{"formula": "In2AlGaAs2Sb2", "sg": "Pm", "xc": "DFT-HSE06", "remark": "doubtful: it includes the strain energy of another functional's geometry", "formation energy referenced to the R3m phases of InGaAsSb and InAlAsSb [meV per atom]": 0.416}
{"formula": "ordered In0.5Al0.375Ga0.125As0.5Sb0.5", "sg": "R3m", "xc": "DFT-PBE", "formation energy referenced to the R3m phases of InGaAsSb and InAlAsSb [meV per atom]": 0.579}